DFT results

DFT (r2SCAN) gives La2Rh4PtAs3 (P-4m2) an interband ε2 (0.5 eV) of 66, an interband ε2 (0.75 eV) of 47, an interband ε2 (1 eV) of 30, an interband ε2 (1.25 eV) of 30, an interband ε2 (1.5 eV) of 23 and an interband ε2 (2 eV) of 19.